First-principles data

Crystal, Symmetry, Theory, Result
Cs2 Li2 Te4 Zr1, C222, r²SCAN+rVV10, mean electron effective mass 1.30 electron masses
GdTmH2Cl4, P-6m2, r²SCAN+rVV10 shifted to the HSE06 gap, refractive index at 589 nm (across c) 1.98; refractive index at 589 nm (along c) 1.87
Pa1 Pt1 Rh2, P4/mmm, r2SCAN, volume 16.8 Å³ per atom
O1 Pt1 Y3, Cmcm, r2SCAN, mean Bader basin volume (Y) 17.1 Å³; mean Bader basin volume (Pt) 36.6 Å³; mean Bader basin volume (O) 14.4 Å³